Calculated properties

Within rev-vdW-DF2, Bi₂Ca₃Te₄Y₃ (P3̄m1) is found to have a crystallographic density Dx of 5.88 g/cc, a decomposition energy ΔEd (compound minus competing phases) of 4 meV per atom and a N(EF) of 0.21 per eV per atom.

Within r2SCAN meta-GGA, AlBiCd₂Cl₄ (I4₁/amd) is found to have a crystallographic density Dx of 3.72 g/cc, a decomposition energy ΔEd (compound minus competing phases) of 52 meV per atom and a cohesive energy per atom of 2.76 eV per atom.

Ga7AsN8 (Cm) was studied in r²SCAN+rVV10, where its crystallographic density Dx equals 5.92 g/cc, its decomposition energy ΔEd (compound minus competing phases) equals 64 meV per atom and its cohesive energy per atom equals 4.48 eV per atom.

AlB₂CoO₆ (P2/c) was studied in r²SCAN+U, where its crystallographic density Dx equals 4.29 g/cc and its decomposition energy ΔEd (compound minus competing phases) equals 29 meV per atom.